Computed values

| Formula | Space group | Case | Method | Remark | Energy of solution ΔE_sol (ZPE not included) [eV] | Solution energy including r2SCAN zero-point energy [eV] |
|---|---|---|---|---|---|---|
| orthorhombic molybdenum nitride (MoN) | #62 | phosphorus in an interstitial position, most stable site, P taken from P2 gas | RPBE on rescaled r2SCAN geometries | not checked against measurements; the defect's cell may have distorted, which slightly raises its energy; the small cell strains the interstitial, raising its energy | 3.54 | 3.61 |